DFT results

With PW91, we obtain for Co3NiCu3Zn [P-6m2] (at 2 GPa) a N(E) within ~0.2 eV of E_F of 0.811 states/eV per atom, a spin polarisation in the vicinity of the Fermi level of -53.09 % and a maximum site-projected spin moment of 1.514 μ_B.